{"compound": "AgCuSnSe3", "space_group": "Cm, monoclinic", "method": "r²SCAN", "remark": "doubtful", "DOS within ~0.2 eV of E_F [states/eV per atom]": 0.050}
{"compound": "TaRhRu2", "space_group": "P4/mmm, tetragonal", "method": "GGA-PBE", "DOS within ~0.2 eV of E_F [states/eV per atom]": 0.951, "mean Fermi velocity ⟨v_F⟩ [10⁵ m/s]": 4.719}
{"compound": "YTaTe4", "space_group": "P-6m2, hexagonal", "system": "P = 1.5 GPa", "method": "GGA-PBE", "DOS within ~0.2 eV of E_F [states/eV per atom]": 0.936}
{"compound": "Pd5SiSn", "space_group": "R3m, rhombohedral", "method": "GGA-PBEsol", "DOS within ~0.2 eV of E_F [states/eV per atom]": 0.506}
{"compound": "TaSrSe2", "space_group": "P-6m2", "method": "GGA-PBEsol", "DOS within ~0.2 eV of E_F [states/eV per atom]": 0.550, "mean Fermi velocity ⟨v_F⟩ [10⁵ m/s]": 3.459, "direction-averaged Drude plasma frequency [eV]": 2.851, "ħω_p,ab [eV]": 3.451, "orientation-averaged ρλ product [10⁻¹⁶ Ω m²]": 23.84, "product of resistivity and electron mean free path in the ab plane [10⁻¹⁶ Ω m²]": 16.37}
{"compound": "L12 PtCu3", "method": "GGA-PBEsol", "DOS within ~0.2 eV of E_F [states/eV per atom]": 0.458}
{"compound": "FeCuSi2", "space_group": "Pmn21", "method": "rSCAN", "DOS within ~0.2 eV of E_F [states/eV per atom]": 0.177, "spin polarization P close to the Fermi level [%]": 95.08, "maximum local spin moment [μB]": 1.205}
{"compound": "Ta2Si3C5", "space_group": "P3m1, trigonal", "system": "under uniaxial strain of +0.75% in the [0001] direction", "method": "GGA-PBE", "DOS within ~0.2 eV of E_F [states/eV per atom]": 0.226, "strain energy [meV atom⁻¹]": 0.779, "applied uniaxial stress (σ > 0 for tension) [GPa]": 2.723}
{"compound": "ordered Hf0.5Ti0.5Mo", "space_group": "P2/m, monoclinic", "system": "P = 6 GPa", "method": "r²SCAN", "DOS within ~0.2 eV of E_F [states/eV per atom]": 0.998}
{"compound": "Pt2Si3", "space_group": "P63/mmc, hexagonal", "system": "-2.25% biaxial strain in (0001), no Poisson relaxation", "method": "LAK", "DOS within ~0.2 eV of E_F [states/eV per atom]": 0.235}
{"compound": "W3Re", "space_group": "Immm, orthorhombic", "system": "under uniaxial strain of -1.6% in the [010] direction", "method": "r²SCAN", "DOS within ~0.2 eV of E_F [states/eV per atom]": 0.575, "mean Fermi velocity ⟨v_F⟩ [10⁵ m/s]": 6.543, "strain energy [meV atom⁻¹]": 5.405, "applied uniaxial stress (σ > 0 for tension) [GPa]": -6.752}
{"compound": "VWS3Te", "space_group": "P3m1, trigonal", "system": "with the lattice vectors of TaWS3Te", "method": "PBE+D3(BJ)", "DOS within ~0.2 eV of E_F [states/eV per atom]": 0.394, "spin polarization P close to the Fermi level [%]": -56.19, "maximum local spin moment [μB]": 0.688}
{"compound": "NiCuIn3", "space_group": "P3m1, trigonal", "system": "under uniaxial strain of -1% in the [1-100] direction", "method": "DFT-LDA", "DOS within ~0.2 eV of E_F [states/eV per atom]": 0.235}
{"compound": "Cu2Co3Ni3", "space_group": "P-4m2", "method": "GGA-PBEsol", "DOS within ~0.2 eV of E_F [states/eV per atom]": 1.335, "spin polarization P close to the Fermi level [%]": -73.75, "maximum local spin moment [μB]": 1.672}
{"compound": "RuSi2", "space_group": "Fm-3m, cubic", "system": "with the lattice vectors of CoSi2", "method": "GGA-PBEsol", "DOS within ~0.2 eV of E_F [states/eV per atom]": 0.579, "mean Fermi velocity ⟨v_F⟩ [10⁵ m/s]": 6.665}
{"compound": "gamma-molybdenum monocarbide", "method": "DFT-LDA", "DOS within ~0.2 eV of E_F [states/eV per atom]": 0.214, "mean Fermi velocity ⟨v_F⟩ [10⁵ m/s]": 5.609}